Si(100)-(2×1):H with one H on each dimer atom, etch step (*Si)Si(OH)3 + H2O(g) → *SiH + Si(OH)4(g) (H2O breaking the last Si-Si back bond; once the site has reacted with 2 H2O), 1.18 nm² cell / transition-state theory on HSE06-D3(BJ)//r2SCAN+rVV10 (remark: r2SCAN+rVV10 missed its lab check on barriers; a higher saddle may lie on the way) / log10 of the rate of crossing the barrier in s⁻¹ (from the gas at 1 Torr, per free site, 25 °C): -15.8 / log10 of the rate of crossing the barrier in s⁻¹ (from the gas at 1 Torr, per free site, 250 °C): -8.2 / log10 of the rate of crossing the barrier in s⁻¹ (from the gas at 1 Torr, per free site, 600 °C): -4.1 / log10 of the rate constant of crossing the barrier in s⁻¹ (from the adsorbed state, 25 °C): -11.6 / log10 of the rate constant of crossing the barrier in s⁻¹ (from the adsorbed state, 250 °C): -1.6 / log10 of the rate constant of crossing the barrier in s⁻¹ (from the adsorbed state, 600 °C): 3.8
α-cristobalite SiO2(101) with 4.9 F per nm², etch step (*O)2SiF2 + COF2(g) → (*O)SiF3 + *OCOF (COF2 breaking the Si-O back bond; once the site has reacted with 1 HF), 1.63 nm² cell / transition-state theory on HSE06-D3(BJ)//r2SCAN+rVV10 with a CCSD(T) cluster correction (remark: r2SCAN+rVV10 missed its lab check on barriers) / log10 of the rate of crossing the barrier in s⁻¹ (from the gas at 1 Torr, per free site, 25 °C): -33.3 / log10 of the rate of crossing the barrier in s⁻¹ (from the gas at 1 Torr, per free site, 250 °C): -19.0 / log10 of the rate of crossing the barrier in s⁻¹ (from the gas at 1 Torr, per free site, 600 °C): -11.1 / log10 of the rate constant of crossing the barrier in s⁻¹ (from the adsorbed state, 25 °C): -25.7 / log10 of the rate constant of crossing the barrier in s⁻¹ (from the adsorbed state, 250 °C): -10.3